Calculated properties

PtTiHfS6 [P3m1], neutral sulfur-on-platinum antisite defect (S_Pt), pure-element reservoirs, 36-atom supercell by SevenNet-0+D3(BJ) (machine-learned potential) => E_f 2.60 eV
Na3BS3 [C2/c], neutral fluorine at an interstitial site (F_i), pure-element reservoirs, 28-atom supercell by vdW-DF-cx (remark: doubtful: it includes the strain energy of another functional's geometry) => E_f -2.10 eV
NbW3S3Se5 [Pm], neutral Se vacancy (site 4 of 5), 24-atom cell, from the pure elements by HSE (remark: doubtful: it includes the strain energy of another functional's geometry) => E_f 2.78 eV
PbSnSSe [P21/m], neutral S-on-Pb antisite, 32-atom cell, from the pure elements by r2SCAN+rVV10 (remark: doubtful: it includes the strain energy of another functional's geometry) => E_f 2.41 eV
NbVW2 [F-43m], neutral Nb-on-W antisite (next to 4 V and 4 W), 32-atom cell, from the pure elements by BLYP (remark: doubtful: it includes the strain energy of another functional's geometry) => E_f 0.42 eV
CuPd2Fe [P4/mmm], neutral vacant palladium site (Va_Pd), pure-element reservoirs, 32-atom supercell by r²SCAN => E_f 1.85 eV
Co5Fe12Ce2 [R-3m], neutral vacant iron site (Va_Fe) (9-fold site), pure-element reservoirs, 38-atom supercell by r²SCAN (remark: doubtful) => E_f 1.80 eV
SnSi6 [C2/m], neutral lithium at an interstitial site (Li_i), 42-atom supercell, Sn-rich conditions by HSE (remark: doubtful: it includes the strain energy of another functional's geometry) => E_f 0.40 eV
Ba3Rh2BiO9 [P-3m1], neutral O vacancy (next to 1 Rh), 30-atom cell, from the pure elements by MACE-MPA-0 (machine-learned potential) => E_f 1.63 eV
Al3Ga2BAs6 [Pm], neutral vacant gallium site (Va_Ga) (site 1 of 2), pure-element reservoirs, 24-atom supercell by HSE (remark: doubtful: it includes the strain energy of another functional's geometry) => E_f 2.93 eV
NbWMo6 [P4/mmm], neutral Mo-on-Nb antisite, 32-atom cell, from the pure elements by GGA-PBEsol => E_f 0.40 eV
Cu2AuRh [P4/mmm], neutral rhodium-on-gold antisite defect (Rh_Au), pure-element reservoirs, 32-atom supercell by SG4 (remark: doubtful: it includes the strain energy of another functional's geometry) => E_f 0.72 eV
Ti3MnPt12 [P4/mmm], neutral Pt vacancy (site 3 of 5), 32-atom cell, from the pure elements by r²SCAN => E_f 2.09 eV
ScNi4Cu [F-43m], neutral Sc-on-Cu antisite, 24-atom cell, from the pure elements by TM (remark: doubtful: it includes the strain energy of another functional's geometry) => E_f -1.50 eV
AuCaBa3 [Pm-3m], neutral vacant calcium site (Va_Ca), pure-element reservoirs, 35-atom supercell by r²SCAN => E_f 0.40 eV
ordered Sc3Ga0.25Al0.75 [P4/mmm], neutral vacant scandium site (Va_Sc) (site 4 of 5), pure-element reservoirs, 32-atom supercell by r²SCAN => E_f 1.32 eV
ordered W0.5Mo0.5Se0.5Te1.5, neutral vacant tellurium site (Va_Te) (site 1 of 3) in a sheet, pure-element reservoirs, 36-atom supercell by r2SCAN+rVV10+SOC (remark: doubtful: it includes the strain energy of another functional's geometry) => E_f 2.57 eV
Zr12HfMg3 [P4/mmm], neutral vacant zirconium site (Va_Zr) (site 4 of 5), pure-element reservoirs, 32-atom supercell by r²SCAN => E_f 2.51 eV
Nb3TiZr2N6 [P3m1], neutral vacant zirconium site (Va_Zr) (site 1 of 2), pure-element reservoirs, 48-atom supercell by SevenNet-0 (machine-learned potential) => E_f 2.97 eV
Rh2SrB2N [I4/mmm], neutral boron-on-nitrogen antisite defect (B_N), pure-element reservoirs, 30-atom supercell by DFT-LDA (remark: doubtful: it includes the strain energy of another functional's geometry) => E_f 3.59 eV
Ni4Co2FeMn [P4mm], neutral vacant iron site (Va_Fe), pure-element reservoirs, 32-atom supercell by optPBE-vdW (remark: doubtful: it includes the strain energy of another functional's geometry) => E_f 1.61 eV
BiZnSrH [P3m1], neutral vacant hydrogen site (Va_H), pure-element reservoirs, 36-atom supercell by GGA-PBEsol (remark: doubtful) => E_f 0.72 eV
CoHfSr4O8 [Cmmm], neutral vacant strontium site (Va_Sr) (site 1 of 2), pure-element reservoirs, 28-atom supercell by r²SCAN => E_f 7.95 eV
GaNiCoSc [F-43m], neutral cobalt-on-scandium antisite defect (Co_Sc), pure-element reservoirs, 32-atom supercell by PET-OMat-S (machine-learned potential) => E_f 1.60 eV
CsKNa2Te2 [P4mm], neutral K vacancy, 24-atom cell, from the pure elements by r²SCAN => E_f 2.86 eV
AlCuPtY3Mg3 [P3], neutral vacant yttrium site (Va_Y), pure-element reservoirs, 27-atom supercell by HSE (remark: doubtful: it includes the strain energy of another functional's geometry) => E_f 3.04 eV
AuSr8P5 [I-4], neutral vacant phosphorus site (Va_P) (site 1 of 2), pure-element reservoirs, 28-atom supercell by HSE (remark: doubtful: it includes the strain energy of another functional's geometry) => E_f 3.30 eV
W2TaTi [P4mm], neutral hydrogen at an interstitial site (H_i), pure-element reservoirs, 32-atom supercell by GGA-PBEsol => E_f -0.66 eV
IrSc6O12 [R-3], neutral hydrogen at an interstitial site (H_i), pure-element reservoirs, 38-atom supercell by r²SCAN => E_f -0.66 eV
In2Ag7Au3 [P3m1], neutral vacant silver site (Va_Ag) (site 5 of 7), pure-element reservoirs, 48-atom supercell by PET-MAD-S 1.6 (machine-learned potential) => E_f 0.78 eV
Al2Ga6N3As5 [P1], neutral arsenic interstitial (As_i), pure-element reservoirs, 32-atom supercell by r²SCAN => E_f 2.50 eV
CrMnCoSi [F-43m], neutral Mn-on-Si antisite, 32-atom cell, from the pure elements by SevenNet-l3i5 (machine-learned potential) => E_f 1.64 eV